DFT results

1. hydroxylated m-ZrO2(-111) at a bridging OH coverage of 4.5 nm⁻², surface O atom (bonded to Zr, and to B of the adsorbate; accepting an H bond from O; 0.3 Å above the adsorbate-free surface's top heavy atom) beside the adsorbed product of the step O-H* + BCl3 → O-BCl2* + HCl, coverage 0.75 per nm²: r²SCAN+rVV10 (remark: the product may have lower forms) length of the O–Zr bond 2.07 angstrom, bond length between surface O and adsorbate B 1.36 angstrom, H···A distance as acceptor A in O–H···A 2.27 angstrom